compound; space group; system; theory; result
Sc3AlO; No. 47; on the lattice of Sc3InO; r2SCAN; "N(E) within ~0.2 eV of EF 0.536 states/eV per atom; directionally averaged bare plasma frequency 3.290 eV; (ρλ)_avg over directions 17.61 10⁻¹⁶ Ω m²"
RhPt3; No. 47; -; r²SCAN-L; N(E) within ~0.2 eV of EF 1.954 states/eV per atom
Zr2AuCu; I4/mmm; -; SCAN+rVV10; "N(E) within ~0.2 eV of EF 0.955 states/eV per atom; average vF 4.929 10⁵ m/s"
Ru2PtNi; No. 65; +2.4% biaxial strain in the (100) plane; PBEsol; "N(E) within ~0.2 eV of EF 1.547 states/eV per atom; average vF 3.384 10⁵ m/s; directionally averaged bare plasma frequency 7.338 eV; (ρλ)_avg over directions 4.294 10⁻¹⁶ Ω m²; E(ε) − E(0) 21.59 meV atom⁻¹; direction-averaged in-plane stress σip (positive for tension) 10.61 GPa"